First-principles data

1T-NbS2; GFN1-xTB (tight binding) (remark: doubtful: it relaxed to a cell whose proportions differ from the given one's by over 8%); mean atomic volume 15.3 Å^3/atom
SnGe2Si5 (Pmm2), -2.4% biaxial strain in the (100) plane; PET-OMat-S (machine-learned potential); mean atomic volume 22.1 Å^3/atom
Ta2Ag (P4/nmm); HISS+SOC; mean atomic volume 17.7 Å^3/atom
VCr3W2 (Amm2); SevenNet-0 (machine-learned potential); mean atomic volume 13.4 Å^3/atom
Mg2Zn5Te7 (R3m); PET-OMat-S (machine-learned potential); mean atomic volume 31.0 Å^3/atom
GaAlIn2Se4 (I-42m); PET-MAD-S 1.6 (machine-learned potential); mean atomic volume 26.1 Å^3/atom
A15 V3As (Pm-3n); DFT-r2SCAN; mean atomic volume 13.0 Å^3/atom
Hg2BeSe3 (Cmc21); DFT-PBEsol; mean atomic volume 24.0 Å^3/atom